Simulation summary

Q: What does DFT-r2SCAN give for rhombohedral barium zirconium tin oxide Ba3ZrSnO6 (space group R-3, no. 148)?
A: The energy of formation is -2.78 eV/atom.

Q: What does DFT-HSE06 give for Cu2ZnIn2S5 (space group Cm)?
A: The energy of formation is -0.69 eV/atom.

Q: What does DFT-HSE06 give for Li3Ti4Pt4In3Sn (space group R3m)?
A: The theoretical band gap is 1.34 eV.

Task: estimate the a learned potential, harmonic, on a structure that the potential relaxed and DFT didn't result for monoclinic aluminum vanadium oxide AlVO4 (space group C2/m, no. 12).
Answer: lowest optical phonon at Γ (negative if imaginary) by a learned potential 147 cm⁻¹, highest phonon at Γ without the LO shift by a learned potential 986 cm⁻¹, lowest phonon among the waves that double the cell (negative if imaginary) by a learned potential 89 cm⁻¹, most imaginary phonon (negative, or 0 if there is none) by a learned potential 0 cm⁻¹, top of the phonon spectrum by a learned potential 1074 cm⁻¹ and mean phonon frequency by a learned potential 462 cm⁻¹

Q: What does DFT-r2SCAN give for cubic RhZn2Al intermetallic (space group Fm-3m, no. 225)?
A: The net moment is 0.00 μB/atom.

Task: estimate the r2SCAN with independent particles and HSE06's gap result for monoclinic CsB3Se5 (space group P2_1/c, no. 14) (gap: HSE06, wavelength: 589, thickness: 500).
Answer: spread of the onset of absorption between polarisations 0.21 eV, absorption coefficient at 589 nm 0.00 per μm, limiting solar efficiency of a film 500 nm thick 1.5 %, electronic permittivity by independent particles 5.28 and Abbe number 17.5

Task: estimate the HSE06, of the electrons alone, at long wavelengths result for rhombohedral zinc titanium molybdenum oxide ZnTiMoO6 (space group R3, no. 146).
Answer: refractive index 2.124 and birefringence 0.367

Q: What does r2SCAN's bands fitted to HSE06's (with spin-orbit coupling) give for tetragonal mercury arsenide HgAs2 (space group P4_32_12, no. 96) (temperature: 600, bands: hse06, carriers: electrons, doping: 19)?
A: The band gap of the bands used, in HSE06 with spin-orbit coupling is 0.91 eV.

Task: estimate the DFT-r2SCAN result for In3SnN4 (space group P-43m).
Answer: spin polarisation of the current, negative for the minority spin 0.00 %, lowest plasma frequency of any direction 3.43 eV, highest plasma frequency of any direction 3.43 eV, resistivity times mean free path 27.0 10⁻¹⁶ Ω m², resistivity times mean free path, along the best axis 27.0 10⁻¹⁶ Ω m² and resistivity times mean free path, along the worst axis 27.0 10⁻¹⁶ Ω m²

Task: estimate the r2SCAN+rVV10 result for tetragonal sodium actinium sulfide NaAcS2 (space group I4_1/amd, no. 141).
Answer: energy of formation -2.11 eV/atom

Task: estimate the r2SCANh result for Ti4Ta2O13 (space group C2/c).
Answer: energy of formation -3.24 eV/atom

Q: What does DFT-r2SCAN give for a (010) slab of monoclinic LiCaMgAlS4 (space group Pc, no. 7)?
A: The ionization energy is 6.12 eV.

Q: What does DFT-r2SCAN give for perovskite CaSnO3?
A: The lattice thermal conductivity along a at 300 K by the Boltzmann equation in r2SCAN is 6.59 W/(m K), the lattice thermal conductivity along b at 300 K by the Boltzmann equation in r2SCAN is 7.02 W/(m K), the lattice thermal conductivity along c at 300 K by the Boltzmann equation in r2SCAN is 6.90 W/(m K), the free path beyond which half of the heat is carried at 300 K by the Boltzmann equation in r2SCAN is 33.4 nm, the mean lattice thermal conductivity with one isotope of each element at 300 K by the Boltzmann equation in r2SCAN is 6.90 W/(m K) and the share of the heat-carrying phonons' scattering that is by four-phonon collisions at 300 K by the Boltzmann equation in r2SCAN is 13.1 %.
Experimentally, it has a thermal conductivity of 0.03 W/(cm K), or 3 W/(m K) (337.4 K, specimen density 5.08 g/cm3, 0.57% water absorption, second run) and a thermal conductivity of 0.0333 W/(cm K) (ceramic, 338.6 K, sample density 5.08 g/cm3, water absorption 0.57%, longitudinal heat flow).

Task: estimate the Meep, on r2SCAN with the gap of HSE06 result for rhombohedral Mg3Al4C4S (space group R-3m, no. 166).
Answer: efficiency of a flat lens's zone at 633 nm 67 %

Q: What does DFT-HSE06 give for Cd2ZnS3 (space group Imm2)?
A: The theoretical band gap is 2.37 eV.

Task: estimate the G0W0@PBEsol result for cubic Fe2CoNi intermetallic (space group F-43m, no. 216).
Answer: lifetime of electrons at 2 eV by G0W0 from PBEsol 2.8 fs, inelastic mean free path of electrons at 2 eV by G0W0 from PBEsol 1.2 nm, inelastic mean free path of electrons at 5 eV by G0W0 from PBEsol 1.1 nm, lifetime of holes at 2 eV by G0W0 from PBEsol 2.3 fs, inelastic mean free path of holes at 2 eV by G0W0 from PBEsol 0.5 nm and ratio of majority to minority electrons' paths at 2 eV by G0W0 from PBEsol 21.9

Q: What does DFT-r2SCAN give for ScTc2 (space group P63/mmc)?
A: The density is 7.94 g/cm³, the energy above competing phases is 11 meV/atom, the cohesive energy is 5.83 eV/atom and the states at Fermi level is 0.90 per eV per atom.

Task: estimate the r2SCAN+rVV10 result for Na4Ca2N (space group P-3m1).
Answer: net moment 0.00 μB/atom

Q: What does Boltzmann equation in PET-MAD, on a structure that the potential relaxed and DFT didn't give for ZnIn2GeN4 (space group I-42m) (temperature: 300, grain: 20)?
A: The mean lattice thermal conductivity at 300 K by the Boltzmann equation in a learned potential is 43.09 W/(m K), the lattice thermal conductivity in its best direction at 300 K by the Boltzmann equation in a learned potential is 43.97 W/(m K), the lattice thermal conductivity in its worst direction at 300 K by the Boltzmann equation in a learned potential is 42.65 W/(m K), the ratio of the best direction's lattice thermal conductivity to the worst's at 300 K by the Boltzmann equation in a learned potential is 1.03, the mean lattice thermal conductivity with one isotope of each element at 300 K by the Boltzmann equation in a learned potential is 44.56 W/(m K) and the mean width of the phonons, as a share of their frequency, at 300 K by the Boltzmann equation in a learned potential is 0.78 %.

Task: estimate the r2SCAN+rVV10 result for Sc2AsTe (space group P63/mmc).
Answer: ratio of the second-greatest to the greatest of the three principal plasma energies 1, share of sunlight that a flat surface absorbs 59 %, transmittance of daylight through a film 10 nm thick 42 %, plasmonic quality −ε1/ε2 at 1064 nm 0.00, reflectance at 1064 nm 38 % and contrast of the reflectance between polarisations at 1064 nm 14 points

Q: What does r2SCAN+rVV10 give for tetragonal lithium beryllium nitride LiBeN (space group P4/nmm, no. 129)?
A: The energy of formation is -1.00 eV/atom.

Q: What does r2SCAN+U give for triclinic MgNiP2O7 (space group P1, no. 1)?
A: The volume is 10.6 Å³/atom.

Q: What does r2SCAN+rVV10 give for a (20-21) slab of hexagonal strontium indium phosphide SrIn2P2 (space group P6_3/mmc, no. 194) (remark: may be polar)?
A: The surface energy is 0.94 J/m2.

Task: estimate the DFT-HSE06 result for TlBaYSi3O9 (space group P-1) (temperature: 300).
Answer: lattice thermal conductivity along c at 300 K by the Boltzmann equation in HSE06 1.20 W/(m K)

Task: estimate the r2SCAN+rVV10 result for LiPo4Te3 (space group Immm).
Answer: volume 33.3 Å³/atom

Q: What does DFT-r2SCAN give for orthorhombic cesium iron telluride CsFe4Te4 (space group Imm2, no. 44)?
A: The volume is 31.9 Å³/atom.

Q: What does DFT-r2SCAN give for tetragonal NbMnFe2Co4 intermetallic (space group I4/mmm, no. 139)?
A: The net moment is 1.89 μB/atom.

Q: What does DFT-HSE06 give for triclinic KMoOCl2F3 (space group P-1, no. 2)?
A: The theoretical least direct gap is 3.13 eV.

Task: estimate the DFT-r2SCAN result for orthorhombic Pd2CuZn2Ga intermetallic (space group Pmc2_1, no. 26).
Answer: density 9.63 g/cm³, energy above competing phases 33 meV/atom, cohesive energy 3.40 eV/atom and states at Fermi level 0.34 per eV per atom

Q: What does DFT-r2SCAN give for a (111) slab of tetragonal tantalum iridium boride Ta2IrB2 (space group P4/mbm, no. 127)?
A: The surface energy is 2.94 J/m2.

Task: estimate the G0W0@r2SCAN, with spin-orbit coupling where it matters, at 300 K result for orthorhombic ZnSiAs2 (space group Pna2_1, no. 33) (start: r²SCAN, carriers: holes).
Answer: density-of-states mass of the holes by G0W0 0.42 mₑ

Task: estimate the DFT-r2SCAN result for a (112) slab of tetragonal calcium vanadium oxide CaV2O6 (space group I4mm, no. 107).
Answer: surface energy 0.21 J/m2